Computed values

[DFT-HSE06] LaIrRhSnP in P4/nmm, #129, (100) slab, thickness t = 6.2 Å: vacuum work function = 3.98 eV
[DFT-r2SCAN] CoPt₂Ni in Pmm2, #25, (110) slab, thickness t = 8.6 Å: vacuum work function = 5.20 eV
[DFT-HSE06] Ti₄FeRh in P4/mmm, #123, (110) slab, thickness t = 4.2 Å: vacuum work function = 4.06 eV
[DFT-HSE06] Co₂ZnSi, (110)-oriented film, film thickness ~11 Å, plane indexed on the ordered lattice, Ir replacing the outermost Co atoms: vacuum work function = 4.94 eV
[TM] SrPt₂InSb in P2₁/m, #11, (010) slab, thickness t = 9.0 Å: vacuum work function = 3.81 eV
[DFT-r2SCAN] Mg₅In₂Sn₂ in C2/m, #12, (001) slab, thickness t = 12.4 Å: vacuum work function = 3.70 eV
[DFT-PBEsol] Fe₃Ni₄ in Immm, #71, (010) slab, thickness t = 8.8 Å: vacuum work function = 4.75 eV
[DFT-HSE06] Ta4WCr in P4/mmm, (110) surface, 4.5 Å film: vacuum work function = 4.69 eV
[DFT-r2SCAN] VCrIrSi in F-43m, (110) surface, 8.2 Å film (remark: doubtful): vacuum work function = 4.75 eV
[DFT-PBEsol] Hf₂V₃Fe in P6₃/mmc, #194, (101̄0) slab, thickness t = 13.3 Å: vacuum work function = 3.76 eV
[DFT-PBEsol] MgHfZrAg, (110)-oriented film, about 9 Å thick, with zinc in place of the outermost silver: vacuum work function = 3.80 eV
[DFT-r2SCAN] In₂CoNiSb₂, (112̄0)-oriented film, ≈9-Å-thick layer, film plane {110} in the underlying cubic frame, outermost Co exchanged for Cu (remark: doubtful): vacuum work function = 4.39 eV
[DFT-PBEsol] NbMo₄ in Fmmm, #69, (010) slab, thickness t = 6.7 Å: vacuum work function = 4.74 eV
[DFT-r2SCAN] dihafnium silicide (Hf₂Si) in I4/mcm, #140, (100) slab, thickness t = 9.8 Å: vacuum work function = 2.92 eV
[MS-PBEl] hcp barium in P6₃/mmc, #194, (0001) slab, thickness t = 7.1 Å: vacuum work function = 2.19 eV [expt.: Ba (Im-3m): work function 2.5 eV (value at 0 K)]
[DFT (LDA)] Zr₂Co₃Si₄ in Cmce, #64, (110) slab, thickness t = 7.2 Å: vacuum work function = 4.62 eV
[DFT-HSE06] Ba2CaCu2ZnO6 in P4/mmm, (101) surface, 11.0 Å film (remark: doubtful): vacuum work function = 3.33 eV
[DFT-PBEsol] La2PtPd in R-3m, (11-20) surface, 8.4 Å film: vacuum work function = 3.35 eV
[DFT-r2SCAN] Pd₄Cu₃Sn₂ in C2/m, #12, (001) slab, thickness t = 15.9 Å: vacuum work function = 4.41 eV
[DFT-HSE06] MgLa₃Al in Cmcm, #63, (001) slab, thickness t = 10.9 Å: vacuum work function = 3.18 eV
[DFT-r2SCAN] RhPdNiAl in F4̄3m, #216, (110) slab, thickness t = 6.3 Å: vacuum work function = 4.75 eV
[DFT-r2SCAN] TiPtCuAl in F4̄3m, #216, (110) slab, thickness t = 4.3 Å: vacuum work function = 4.52 eV
[DFT-PBEsol] W₄Mo₃ in C2/m, #12, (110) slab, thickness t = 4.3 Å: vacuum work function = 4.61 eV
[DFT-r2SCAN] Ta₂Ru₅As in Pbam, #55, (100) slab, thickness t = 5.4 Å: vacuum work function = 4.23 eV